With DFT-r2SCAN, we obtain for a Ga atom (neighbours O at 1.78, 1.81, 1.86 and 2.00 Å; nearest metal Ga at 2.76 Å; 3.74 Å from the defect) at an O vacancy (charge +2; the missing O was bonded to 2 In, 1 Ga and 1 Zn; nearest metals Zn at 2.0 Å, In at 2.4 Å, Ga at 2.6 Å, In at 2.8 Å and Zn at 3.2 Å) in amorphous InGaZnO4 (cooled at 3 K/ps) (remark: not checked against measurements; a learned potential made the glass; without the cell's charged background, about 0.2 eV higher per unit of positive charge; with the core hole its sign may differ) a Ga 1s binding energy shift without final-state effects, relative to the Ga average in the defect-free film of 0.37 eV and an initial-state gallium 1s core-electron binding energy minus that of the same atom without the defect of 0.61 eV.